Calculated properties

| Formula | Symmetry | Theory | Result |
|---|---|---|---|
| orthorhombic RbSnCl3 (rubidium tin trichloride) | Pnma | DFT-PBEsol | formation energy from the elements -1.46 eV atom⁻¹ |
| orthorhombic SrB2O4 (strontium metaborate) | Pbcn | r2SCAN+rVV10 | volumetric mass density 3.41 g cm⁻³; ΔE vs. competing phases 26 meV/atom; energy of cohesion 6.66 eV atom⁻¹ |
| trigonal Si5As3H | P-3m1 | DFT-HSE06 | calculated E_g (direct) 1.52 eV; calculated band gap with SOC 1.51 eV |
| orthorhombic Ga4La3Ra | Pmmn | r2SCAN+rVV10 | volumetric mass density 6.31 g cm⁻³; energy of cohesion 3.90 eV atom⁻¹; electronic DOS g(E_F) 0.777 per eV per atom |